Task: estimate the HSE06 (partly with r2SCAN force constants) + T-matrix and Boltzmann transport result for Fe on C's site in 3C-SiC in F-43m (neutral, Fe relaxed off the site, like an interstitial beside a vacancy, 1e20 defects/cm³) (remark: the same calculation in r2SCAN missed its lab check; may not be converged in the phonon mesh; from a small supercell, whose images affect the defect strongly).
Answer: lattice thermal conductivity at 200 K 250 W/(m K), lattice thermal conductivity at 400 K 152 W/(m K) and lattice thermal conductivity at 600 K 113 W/(m K)